Calculated properties

Q: What does RPBE//rev-vdW-DF2 give for the reaction PtCl2(CO)2* → PtCl2(CO)* + CO* on Si-terminated PtSi(011) (axes b < a < c) precovered with 3.8 N(CH3)2 per nm² (simulation cell of 1.58 nm² in the surface plane) (remark: DFT didn't follow the whole path; it binds differently on the clean surface; the clean surface's value is doubtful)?
A: The energy of the transition state less that on the clean surface, both relative to the gas is 2.16 eV.